Ta<sub>2</sub>Nb<sub>2</sub>Ni<sub>5</sub> (Immm) by HSE06 → computed VBM–CBM gap 0.00 eV
ordered GaTe<sub>0.25</sub>Se<sub>0.75</sub> (P6<sub>3</sub>mc), +0.5% uniaxial strain parallel to [1-100] by PET-OMAD-S+D3(BJ) (machine-learned potential) → strain energy E<sub>s</sub> 0.150 meV per atom, longitudinal stress in uniaxial tension (+) or compression (−) 0.390 GPa
W<sub>5</sub>MoN<sub>6</sub> (P3m1), biaxial ε<sub>∥</sub> = +2%, (0001) plane by BEEF-vdW → computed VBM–CBM gap 0.00 eV
Ti<sub>4</sub>AlCN<sub>2</sub> (P-6m2) by RPA@r2SCAN → formation energy per atom -1.19 eV per atom
Au<sub>2</sub>CdGeSe<sub>3</sub>Te (Cm) by r2SCAN → Au-site bond length averaged over the 4 nearest neighbours 2.690 Å
Al4PAsSb2 (Cm) by r2SCAN → hole eff. mass (directional harmonic avg.) 0.252 m₀
C<sub>6</sub>H<sub>16</sub>I<sub>2</sub>N<sub>2</sub>Pd (C2/c), at a pressure of 3 GPa by r2SCAN-L → computed E<sub>g</sub> (direct) 1.757 eV
ordered Hg<sub>0.4</sub>Cd<sub>0.6</sub>Se (R3m), with the lattice vectors of Hg<sub>2</sub>Zn<sub>3</sub>Se<sub>5</sub> by HSE06 → computed E<sub>g</sub> (direct) 0.831 eV
TiNi2Al (Fm-3m) by PET-OMat-S (machine-learned potential) → formation energy per atom -0.63 eV per atom
La<sub>5</sub>Nb<sub>2</sub>O<sub>12</sub> (C2/m), +2.25% [100] uniaxial strain, lateral dimensions fixed by PBEsol+DMFT → largest screened d-shell local moment in the paramagnetic phase 0.199 μ_B, maximum short-time (τ = 0) d-shell moment 1.413 μ_B, m*/m<sub>band</sub> 1.354
RuInO<sub>4</sub> (P2<sub>1</sub>/c) by r2SCAN → net magnetic moment μ 0.48 μB/atom
Ni<sub>2</sub>B (dinickel boride) (I4/mcm), +0.5% uniaxial strain parallel to [001] by HSE06 → computed VBM–CBM gap 0.00 eV; vs measured: unstrained Ni2B (I4/mcm): band gap 0 eV (metallic, no gap)
Zr<sub>2</sub>PdCu<sub>3</sub>Al<sub>2</sub> (P3m1) by MACE-MPA-0 (machine-learned potential) → formation energy per atom -0.46 eV per atom
AuS<sub>2</sub>Cl (C222<sub>1</sub>), -0.5% uniaxial strain parallel to [100] by PBEsol+D3 → effective mass of electrons 0.43 m₀
C<sub>8</sub>H<sub>10</sub>P<sub>2</sub> (P2<sub>1</sub>/c) by HSE06+D3(BJ) → computed VBM–CBM gap 4.55 eV
Ru<sub>2</sub>PtAl<sub>4</sub> (R-3m) by r2SCAN → elastic modulus C<sub>33</sub> 261.2 GPa, elastic modulus C<sub>44</sub> 55.36 GPa, VRH Poisson's ratio 0.322, polycrystalline P-wave velocity 5.794 km s⁻¹, transverse elastic wave velocity in the polycrystal 2.969 km s⁻¹, elastic Debye temperature θ<sub>D</sub> 403.2 K
ordered Mg<sub>0.6</sub>Zn<sub>0.4</sub>S<sub>0.4</sub>Te<sub>0.6</sub> (Imm2) by PBE0 → computed E<sub>g</sub> (direct) 3.087 eV
Hf<sub>6</sub>PtSn (P-3) by PBEsol → formation energy per atom -0.45 eV per atom
C26H16Se2 (P2/c) by rVV10 → atomic volume 10.6 Å3/atom
MnCoSb<sub>3</sub> (Cmmm) by r2SCAN+rVV10 → N(E) within ~0.2 eV of E<sub>F</sub> 0.479 states/eV per atom, spin polarization ratio near the Fermi energy 5.58 %, largest local magnetic moment (spin contribution) 3.906 μ_B
CsLi2AsO4 (I-42m) by HSE06 → formation energy per atom -1.77 eV per atom
Lu3C2 (P-3m1) by PBEsol (remark: without LO-TO splitting) → maximum zone-center phonon frequency (no LO-TO splitting) 540 cm-1
Au3In2 (Fddd) by r2SCAN → atomic volume 21.3 Å3/atom
In<sub>2</sub>Ga<sub>2</sub>Al<sub>3</sub>Sb<sub>7</sub> (R3m) by r2SCAN-L → computed VBM–CBM gap 0.27 eV